First-principles data

| Compound | Space group | Case | Functional | Result |
|---|---|---|---|---|
| monoclinic Li2Ta5NbO16 | Pc | - | r²SCAN+rVV10 | atomic volume 11.3 Å^3/atom |
| ZrTaIr2 | P4/mmm | Au substituting for Ir, 1 in 16 | DFT (r2SCAN) | density of states within about 0.4 eV of the Fermi energy 0.693 states/eV per atom |